When substitutional chromium on the germanium site in half-Heusler TiPtGe [F-43m, #216] (1 in 8) is calculated with r2SCAN, the total spin magnetic moment of the cell is 2 μ_B and the maximum atom-resolved spin moment is 3.213 μ_B.
We ran optPBE-vdW on substitutional carbon on the oxygen site (site 2 of 4) in alpha-Cu3V2O8 (1 in 16) and found that its total spin magnetic moment of the cell is 1.999 μ_B and its maximum atom-resolved spin moment is 0.490 μ_B.
We ran PBEsol on a neutral missing yttrium atom (site 1 of 2) in Y2InAlN4 [Pm, #6] (32-atom cell) and found that its total spin magnetic moment of the cell is 3 μ_B and its maximum atom-resolved spin moment is 0.501 μ_B.
We ran LDA on a neutral P-on-Pd antisite in Rb2PdP2 [Cmcm] (30-atom cell) (remark: doubtful: the moment doesn't fit the electron count, so bands are partly filled on this k-mesh) and found that its total spin magnetic moment of the cell is 0.754 μ_B and its maximum atom-resolved spin moment is 0.223 μ_B.